Computed values

rev-vdW-DF2 run on layer of Cl adatoms on the (111) surface of Ir, 1.03 nm² cell finished: work function (9.7 per nm²) = 6.11 eV, mean Bader charge per adsorbate (9.7 per nm²) = -0.29 e, work function (10.7 per nm²) = 5.95 eV, mean Bader charge per adsorbate (10.7 per nm²) = -0.28 e, work function (11.6 per nm²) = 5.80 eV, mean Bader charge per adsorbate (11.6 per nm²) = -0.24 e
PBEsol on rescaled r2SCAN geometries run on scandium trialuminide in Pm-3m, unsupported nanowire of diameter 0.8 nm with its axis along [100], made, 12 atoms per repeat, as Al9Sc3 (remark: this method missed its lab check on elements' work functions) finished: work function = 3.81 eV
RPBE//r2SCAN+rVV10 run on initially bare Ru(0001), after adsorbing 5.3 S per nm², 0.76 nm² cell (remark: r2SCAN+rVV10 missed its lab check on level shifts) finished: work function = 5.21 eV, change in work function from the unmodified surface = 0.41 eV
rev-vdW-DF2 run on P-covered IrAl(110) surface with Al/Ir termination (atomic P adlayer), 1.02 nm² cell finished: work function (13.7 per nm²) = 4.64 eV, mean Bader charge per adsorbate (13.7 per nm²) = -0.17 e, work function (15.6 per nm²) = 4.75 eV, mean Bader charge per adsorbate (15.6 per nm²) = -0.14 e
rev-vdW-DF2 run on OH/PtSi(011), Si-terminated (axes b < a < c), 1.58 nm² cell finished: work function (0.6 per nm²) = 4.99 eV, mean Bader charge per adsorbate (0.6 per nm²) = -0.79 e, work function (5.1 per nm²) = 4.49 eV, mean Bader charge per adsorbate (5.1 per nm²) = -0.80 e
rev-vdW-DF2 run on an adlayer of atomic N on Ru/Si-terminated CsCl-type RuSi(110), 0.97 nm² cell finished: work function (1.0 per nm²) = 5.21 eV, mean Bader charge per adsorbate (1.0 per nm²) = -1.38 e
PBEsol on rescaled r2SCAN geometries run on aluminium in Fm-3m, self-supporting film (orientation (111), thickness 2.99 nm), 13 atomic layers (remark: this method missed its lab check on elements' work functions) finished: work function = 4.09 eV
r2SCAN+rVV10 run on nickel film strained to the in-plane lattice constant of bare, titanium-terminated TiN(111), 2 monolayers (remark: the slab's magnetism may be an artefact) finished: work function = 4.04 eV, shortest distance from the first layer to substrate Ti = 2.53 Å, Bader charge per atom of the first layer = -0.64 e, magnitude of the top layer's Hirshfeld spin moment per atom = 1.04 μB, top layer's d-band centre relative to the Fermi level = -1.72 eV
rev-vdW-DF2 run on (CH3)3CN on Si-terminated t-WSi2(112), 1.66 nm² cell (remark: the surface itself rearranges) finished: work function (3.6 per nm²) = 3.15 eV, mean Bader charge per adsorbate (3.6 per nm²) = -1.46 e
r2SCAN+rVV10 run on single Cu adatom on free-standing pristine graphene, where it lands, in a periodic sheet of 72 atoms finished: work function (on the atom's side) = 4.27 eV
rev-vdW-DF2 run on adsorbate layer of AlCl on RuAl(100) with Al termination, 1.07 nm² cell finished: work function (9.3 per nm²) = 5.06 eV
rev-vdW-DF2 run on CO adsorbed on Al/Rh-terminated RhAl(110), 1.01 nm² cell finished: work function (1.0 per nm²) = 5.16 eV, mean Bader charge per adsorbate (1.0 per nm²) = -0.19 e, work function (4.0 per nm²) = 5.33 eV, mean Bader charge per adsorbate (4.0 per nm²) = -0.19 e, work function (5.9 per nm²) = 5.34 eV, mean Bader charge per adsorbate (5.9 per nm²) = -0.18 e